DFT results

lithium platinate (Li₂PtO₃) [C2/m]; SevenNet-0+D3(BJ) (machine-learned potential); lowest optical phonon at the zone centre (negative if imaginary) 106.7 cm⁻¹
Sn5S8Se2 [C2/m]; PET-MAD-S 1.6+D3(BJ) (machine-learned potential); lowest optical phonon at the zone centre (negative if imaginary) 39.06 cm⁻¹
Ni₄Zn₃Ge [I4/mmm]; MACE-MPA-0 (machine-learned potential); lowest optical phonon at the zone centre (negative if imaginary) 123.1 cm⁻¹
Mn₂Co [I4₁/amd]; MACE-MPA-0 (machine-learned potential) (remark: not the ground state); lowest optical phonon at the zone centre (negative if imaginary) 102.9 cm⁻¹
SrCoTeO₅ [C2/c]; GGA-PBEsol; lowest optical phonon at the zone centre (negative if imaginary) 18.19 cm⁻¹
Ta₂Pt [I4/mcm]; EAM (force field); lowest optical phonon at the zone centre (negative if imaginary) 51.89 cm⁻¹
Sc₃Zr₂N₄ [R3̄m]; SevenNet-l3i5 (machine-learned potential); lowest optical phonon at the zone centre (negative if imaginary) 71.30 cm⁻¹
NaBTiO₄ [I4̄]; GGA-PBEsol; lowest optical phonon at the zone centre (negative if imaginary) 122.3 cm⁻¹
BaCaAu₂As₂ [P3̄m1]; MACE-MPA-0 (machine-learned potential); lowest optical phonon at the zone centre (negative if imaginary) 49.43 cm⁻¹
Ca₂PbBr₆ [P3̄1m]; GGA-PBEsol; lowest optical phonon at the zone centre (negative if imaginary) 24.43 cm⁻¹
BaPtZn₃ [I4mm]; PET-OMAD-S (machine-learned potential); lowest optical phonon at the zone centre (negative if imaginary) 63.59 cm⁻¹
HfPd₂Cu [I4/mmm]; GGA-PBEsol; lowest optical phonon at the zone centre (negative if imaginary) 139.1 cm⁻¹
BaNiCu2 [R-3m]; GGA-PBEsol; lowest optical phonon at the zone centre (negative if imaginary) 49.12 cm⁻¹
Cs₂CuAuI₆ [I4/mmm]; GGA-PBEsol; lowest optical phonon at the zone centre (negative if imaginary) 22.61 cm⁻¹
Sc₂CoAl₄Ge₂ [I4/mmm]; PET-OMat-S (machine-learned potential); lowest optical phonon at the zone centre (negative if imaginary) 89.46 cm⁻¹
HfZr₂Rh₂NiAl₃ [Amm2]; MACE-MPA-0 (machine-learned potential); lowest optical phonon at the zone centre (negative if imaginary) 96.20 cm⁻¹